ordered Sc0.75Al0.125In0.125N (P2)
functional: TPSS
remark: doubtful: it includes the strain energy of another functional's geometry
energy of mixing from Sc3InN4 and Sc3AlN4 in the P2/c structure: 14.83 meV/atom